Calculated properties

AlN [P63mc], cleavage on the (11-22) plane, wurtzite structure, a corrugated cut whose sides interlock by 0.31 Å, with Al outermost on one side and N on the other
functional: PBEsol on rescaled r2SCAN geometries
remark: not checked against measurements; this cut was chosen for its relaxed work, and a flat one may break fewer bonds
peak traction (in rigid separation, estimated at r2SCAN's peak opening): 56.2 GPa

SiH2Cl2(ads) → SiHCl2(ads) + H(ads) on TaSi2(10-12) (Si termination, Si precoverage 11.8 nm⁻²), lateral cell area: 1.53 nm²
functional: RPBE//rev-vdW-DF2
remark: it binds differently on the clean surface
energy of the transition state less that on the clean surface, both relative to the gas: 1.05 eV

amorphous form of Ga2O3, O atom (bonded to 3 Ga; 2.92 Å from the defect) at an O vacancy holding two H (charge 0; as two H on metals; the missing O was bonded to 3 Ga; nearest metals Ga at 1.7 Å, Ga at 2.1 Å, Ga at 2.9 Å, Ga at 3.2 Å and Ga at 3.5 Å)
functional: r2SCAN meta-GGA
remark: not checked against measurements; a learned potential made the glass; with the core hole its sign may differ
initial-state O 1s binding-energy shift (relative to its element's mean in the defect-free film): 0.41 eV
initial-state O 1s binding-energy shift (relative to the same atom without the defect): 0.04 eV

CoSi2 [Fm-3m], Y on Si's site
functional: r2SCAN meta-GGA
Bader charge of Y: 1.44 e
magnetic moment of Y: 0 μB
relaxation volume: 16.6 Å³
shortest Y-Co distance: 2.47 Å
shortest Y-Si distance: 2.80 Å

conversion of adsorbed Al(C2H5)3F and adsorbed RuF4 into adsorbed Al(C2H5)2F and adsorbed Ru(C2H5)F4 on Al/Ru-terminated RuAl(110)
functional: r2SCAN+rVV10//rev-vdW-DF2
remark: the same calculation in rev-vdW-DF2 missed its lab check; a bond is so stretched that an adsorbate may be little more than its pieces; the energy of spin polarization is rev-vdW-DF2's; the barrier may be far too high, as the path may not begin at the reactant's lowest pose; the path's real top is probably higher; only an estimate, as no saddle converged; the slab's lower magnetic state isn't used; further bonds break past the saddle
activation barrier from the separately adsorbed reactants: 1.76 eV

polar orthorhombic (Pca21) ZrO2 with La on 6.25% of the cation sites and H on 3.12% of the anion sites, stress-free, one quasi-random Zr30La2O62H2 cell, lowest unconstrained path found for polarization reversal in 32 formula units
functional: HSE06 on r2SCAN+rVV10 geometries
calculated band gap (at the transition state): 5.2 eV

HfO2 [Pca21], Al on Hf's site next to Si on Hf's site, charge -1, C1 symmetry, local vibrational mode: the 3rd highest of 3
functional: r2SCAN meta-GGA
remark: its lab check passed, but had no case like this; may lie within the host's longitudinal optical band
harmonic wavenumber: 833 cm-1
harmonic wavenumber (³⁰Si in place of ²⁸Si at the defect's Si): 822 cm-1
harmonic wavenumber (¹⁸O in place of ¹⁶O at an O 1.67 Å from the defect's Si): 820 cm-1

a perfect crystal of hcp Ru, pulled normal to (20-21) at 0 K with the lateral lattice held and no shear, in its smallest cell, which allows no slip
functional: RPBE
remark: not checked against measurements
ideal tensile strength (the highest normal stress): 43.3 GPa

Ga3AlP4 [P-43m], Si on P's site, an ordered alloy, in the growth that favours it most, with chemical potentials relative to the elements of 0 eV for Si and -1.05 eV for P
functional: r2SCAN with HSE06 band edges
remark: not converged with the cell's size; not checked against measurements
formation energy with Fermi level at valence band top (charge 0): 1.53 eV

amorphous SiO2 film on amorphous InGaZnO4, Ga atom (bonded to 4 O at 1.83 to 1.90 Å; 2.4 Å from the defect's centre; 6.0 Å into the amorphous InGaZnO4 from the other interface) at an O vacancy with added H (charge +3; 6.3 Å into the amorphous InGaZnO4 from the interface) in a stack
functional: HSE06 ΔSCF
remark: atoms' shifts narrowly missed their lab check; one small model of the interface; includes a wider rearrangement of the stack; an unsure alignment; atoms move off their sites; the passivant doesn't stay bonded at the defect
core-level Ga 2p binding-energy shift (relative to the mean line inside the amorphous InGaZnO4 without the defect): 0.68 eV

interfacial Zr at coincident Mo(110)/3C-SiC(111) (Si-terminated), 1 solute per 0.84 nm², 6:5 surface unit cell match, twist angle 19.5°, SiC strain 2.3% and 0.2%
functional: r2SCAN meta-GGA
remark: this method missed its lab check; an idealized interface, with no sites tried inside the SiC; includes a transfer of charge that parted faces wouldn't have
Rice-Wang change in the work of separation per solute atom (negative if embrittling) (solute on the SiC fracture surface): 0.87 eV
change in the work of separation per area (solute on the SiC fracture surface): 0.17 J/m²

amorphous indium gallium zinc oxide with an atomic ratio of In:Ga:Zn = 5:1:6, Zn atom (bonded to 4 O; 3.69 Å from the defect) at an O vacancy with one H 2.6 Å away (charge -1; as H on metal; the missing O was bonded to 2 In and 2 Zn; the metals nearest to the vacant site are In at 1.6 Å, In at 1.9 Å, Zn at 2.6 Å, Zn at 2.7 Å and Zn at 2.9 Å)
functional: LAK on r2SCAN geometries
remark: such values missed their lab check; a learned potential made the glass; it may ionize in a larger cell; metals trap two of the electrons, and in HSE06 such forms are almost never as stable as charge +1; the sign means little, as η is near 1
quadrupole coupling C_Q of ⁶⁷Zn: 16.0 MHz

solid Ru(C17H29)(C13H19) (C17H29 has SMILES CC(C)(C)c1cc(C(C)(C)C)[c-](C(C)(C)C)c1, C13H19 has SMILES C=C(C)[CH-]C1=CCC2CC1C2(C)C), molecular crystal, P212121, Z = 4 (primitive cell), model packing from the Fe analogue, not an observed structure
functional: PBE0-D4//rev-vdW-DF2
remark: the same calculation in rev-vdW-DF2 missed its lab check on differences between like compounds
static sublimation energy (no vibrations): 112.8 kJ/mol
sublimation enthalpy at 298 K (estimated as the static energy minus 2RT): 107.8 kJ/mol
D4 dispersion part of the static sublimation energy: 139.3 kJ/mol

diffusion of the Ni self-interstitial along the coincidence interface of Si-terminated NiSi2(111) with N-terminated TiN(111), matched at 7:12 surface cells, rotated by 10.9°, TiN strained by -2.8% and -2.8%
functional: DFT (PBEsol)
remark: the same calculation in r2SCAN missed its lab check; an idealized interface
migration barrier (along [-101]): 1.09 eV
migration barrier (along [1-21]): 1.09 eV

*CH3N → *CH3 + *N on the Si/Ti-terminated Ti5Si3(0001) facet
functional: rev-vdW-DF2
remark: not checked against measurements; the program warned about an electronic state; an adsorbed atom has sunk below the surface
reaction energy (each species adsorbed separately): -2.90 eV

regular Si-O bond near the interface of HfO2/SiO2 on a Si0.75Ge0.25(001) layer strained to Si, 0.5 Å into the amorphous SiO2 from interface 1, the upper (001) face of Si0.75Ge0.25 against SiO2, total charge 0, reaction: Si-O + NH3 → Si-NH2 + H-O
functional: HISS
remark: one path at one site in one model; the molecule starts bonded to another atom; may include a change elsewhere in the stack; not checked against measurements
energy of the initial state relative to the neutral site alone and NH3 in the gas: -1.82 eV